[r²SCAN] InAs (F-43m), perfect 60° dislocation, Burgers vector 1/2⟨110⟩, line along ⟨110⟩, glide plane (111), core structure: glide set, with a 5/7 ring and a single period, dipole array with cores 21 Å apart (remark: not checked against measurements; the cell has little or no gap, so it may not be converged): shortest In-As bond length at the In core = 2.57 Å, max. In-As bond length, In core = 2.82 Å, d_In-In (In core) = 2.77 Å